First-principles data

[B2GP-PLYP-D3(BJ)//ωB97X-D3(BJ)] gaseous Ni(MeCp)2, name: bis(methylcyclopentadienyl)nickel (remark: not checked against measurements; the double hybrid and the other functionals disagree): anion vertical detachment energy = 2.06 eV
[r2SCAN] amorphous InGaZnO4 with a low mass density of 4.75 g cm⁻³, Zn atom (bonded to 4 O; 3.90 Å from the defect) at interstitial H (charge +1; as a hydroxyl; nearest metals In at 2.6 Å, In at 2.7 Å, Zn at 3.0 Å, Zn at 3.6 Å and Zn at 3.8 Å) (remark: not checked against measurements; a learned potential made the glass; without the cell's charged background, about 0.2 eV higher per unit of positive charge; with the core hole its sign may differ): initial-state Zn 1s binding-energy shift (relative to its element's mean in the defect-free film) = -0.90 eV, initial-state Zn 1s binding-energy shift (relative to the same atom without the defect) = -0.06 eV
[r2SCAN + T-matrix] zinc-blende GaAs (F-43m), Na on Ga's site, charge -2 (remark: not checked against measurements; the defect's scattering is probably a little low; a weak resonance can come from the cell's size): resonant phonon-scattering frequency = 1.5 THz
[r2SCAN+rVV10 on r2SCAN geometries] NbC (Fm-3m), (100) cleavage, cut between atomic planes 2.24 Å apart, with Nb and C outermost on both sides (remark: not checked against measurements): relaxed work of separation (both faces together, in the 1×1 cell) = 3.68 J/m², rigid work of separation (both faces together, unrelaxed) = 4.51 J/m², peak traction (in rigid separation, estimated at r2SCAN's peak opening) = 33.9 GPa